With PBE0-D3(BJ)/SMD//B3LYP-D4, we obtain for the aqueous cleavage of the Si-O bond of Si(OH)3-OSiH3 (a cluster model of SiO2) by water (helped by ethylenediamine) (3 further explicit waters, etchant at 1 mol/L, associative path) (remark: this method missed its lab check; the change with temperature is unreliable) a log10(k$_{Eyring}$/s⁻¹) per bond at 80 °C with 1 mol/L etchant of 3.7. Calculations on the initial uptake of (2,4-dimethylpentadienyl)(ethylcyclopentadienyl)ruthenium after the inhibitor ethanol (100 Pa; a layer with a one-molecule gap in each cell wherever it stays) on clean TiN(100) vs. a-SiO$_{2}$ with 4.1 OH/nm² (P$_{prec}$ = 10 Pa) with transition-state theory on r²SCAN+rVV10 (no better than guessing on published processes) (remark: this method missed its lab check on sticking probabilities; first steps on ideal surfaces, not a film's selectivity; one patch of a glass that a learned potential made; the limits are for a further step that takes 1 s or no time; the slab has a lower form; this approach missed its lab check on selectivity; uptake on SiO2 is rough; uptake on TiN(100) is rough) yield a lower bound of log10 of the TiN(100)-to-SiO$_{2}$ uptake-rate ratio at 150 °C of -46.6 and an upper limit of log10 of the uptake rate on TiN(100) over that on SiO$_{2}$ at 150 °C of -38.8. Calculations on a surface Ni atom (bonded to H and 5 Si, and to Si of the adsorbate; 0.2 Å above the adsorbate-free surface's top heavy atom) beside intact adsorbed SiH4 on bare NiSi(010), in the setting Pnma, whose b is the shortest axis (coverage 0.89 per nm²) with PBEsol ΔSCF on r²SCAN+rVV10 geometries (remark: its lab check passed, but had no case like this; the thin slab distorts; the surface is metastable, as it has a lower form; at best metastable, as a reacted form is lower) yield a Ni 2p3/2 chemical shift referenced to the substrate's own Ni 2p3/2 line of -0.46 eV. Calculations on gaseous SiI(NMe2) (name: (dimethylamido)iodosilicon) with ωB97M-V//ωB97X-D3(BJ) yield an I 5p character of the orbital vacated on vertical ionization of 40 %, a Si 3p character of the orbital vacated on vertical ionization of 28 %, a Si 3s character of the orbital vacated on vertical ionization of 25 % and a hole-orbital RMS radius (vertical ionisation) of 2.1 angstrom. Calculations on LuCu$_{4}$Al$_{8}$ (space group I4/mmm) (structure optimized with r2SCAN) with HSE06 hybrid DFT yield a Sharvin conductance per unit area through the (001) plane of 0.440 ×10¹⁵ S/m², a Sharvin conductance per unit area through the (100) plane of 0.411 ×10¹⁵ S/m², a Sharvin conductance per unit area through the (110) plane of 0.445 ×10¹⁵ S/m², a Sharvin conductance per unit area through the (101) plane of 0.425 ×10¹⁵ S/m² and a Sharvin conductance per unit area through the (111) plane of 0.422 ×10¹⁵ S/m². With r²SCAN+rVV10, we obtain for (dimethylamino)trimethylsilane adsorbed on α-cristobalite SiO2(101) with 4.9 Cl per nm² (1.63 nm² cell) a dipole moment change per cell upon adsorption (positive end outward = positive) of 0.04 e Å, a zero-point vibrational energy correction to E$_{ads}$ of 0.01 eV and a harmonic entropy change of adsorption, ΔS$_{ads}$(250 °C, 1 bar) of -161 J/(mol K). Calculations on the reaction H(g) + SiH3* → SiH2* + H2(g) (abstraction by a radical) at a surface C atom on 4H-SiC(000$\bar{1}$) with all other surface sites terminated by H (H on an adjacent C atom, 0.98 nm² surface cell) with r²SCAN+rVV10 (remark: its k-points omit Γ, so the gap may be too wide; the saddle may be that of another motion) yield a calculated thin-slab band gap including surface states at the transition state of 1.61 eV. With ωB97M-V//ωB97X-D3(BJ), we obtain for the gas-phase dissociative electron attachment e⁻ + Hf(NMe2)2(OH)2 → Hf(NMe2)2(OH) + OH⁻ (remark: not checked against measurements) a reaction threshold energy from thermochemistry at 0 K of 4.06 eV. Calculations on the C–Mg complex ($\mathrm{C_{O}}$–$\mathrm{Mg_{Hf}}$) in monoclinic HfO$_{2}$ (space group P2$_{1}$/c) (lowest-energy configuration for each charge state) with DD-r²SCAN (remark: not checked against measurements) yield an Ω$_{rel}$ at q = 0 of 2.8 Å³. With r2SCAN meta-GGA, we obtain for a free-standing 0.43 nm thick (111) film of RuAl (space group Pm$\bar{3}$m) (5 atomic planes thick, aluminum outermost on each side) (remark: not checked against measurements; magnetic here, unlike the bulk, perhaps spuriously) an energy per atom relative to the bulk crystal at 0 K (excess atoms referenced to Al metal) of 0.790 eV per atom and an excess energy normalised by nominal surface area (T = 0 K, extra atoms referred to aluminum metal) of 2.05 J m⁻². Calculations on tetragonal (P42/nmc) Hf0.75Zr0.25O2 with Al on 12.5% of the cation sites and compensating vacancies on 3.12% of the O sites (stress-free, one quasi-random Hf21Zr7Al4O62 cell) with DFT-LDA (remark: not checked against measurements; the tetragonal cell is distorted, and is tetragonal only on average) yield a smallest pseudocubic lattice constant of 4.996 angstrom, an intermediate pseudocubic lattice constant of 4.999 angstrom and a maximum pseudocubic lattice parameter of 5.101 angstrom. With r²SCAN with semicore states, we obtain for an O atom (bonded to 3 In and 1 Ga at 1.94 to 2.36 Å) in a-InGaO (In:Ga = 1:2) (sample 1, generated by quenching, no defect introduced) (remark: such values missed their lab check; a learned potential made the glass; the sign means little, as η is near 1) a ¹⁷O NMR quadrupolar coupling parameter C_Q of -2.81 MHz.